Calculated properties

We ran LDA on the (110) surface of SiSe2 in I-42d (8.5 Å film) and found that its electron affinity χ is 4.55 eV.

When the (100) surface of SiC in Ama2 (4.3 Å film) is calculated with AM05, the WF is 4.71 eV. In experiments on SiC (phase not stated), the work function is 3.5 eV (effective Richardson value, thermionic emission).